Compound, System, Theory, Remark, Log10 of the uptake rate on W(110) over that on bare HfO2 (150 °C), Log10 of the uptake rate on W(110) over that on bare HfO2 (250 °C), Log10 of the uptake rate on W(110) over that on bare HfO2 (350 °C)
bare W(110) versus bare amorphous HfO2, "initial uptake of tetrakis(dimethylamido)hafnium with no inhibitor, precursor gas at 10 Pa", transition-state theory on optB88-vdW//r²SCAN+rVV10 (no better than guessing on published processes), "r2SCAN+rVV10 missed its lab check on sticking probabilities; first steps on ideal surfaces, not a film's selectivity; one patch of a glass that a learned potential made; this approach missed its lab check on selectivity; uptake on W(110) may be too high; uptake on bare HfO2 may be too high", 0.0, 0.0, 0.0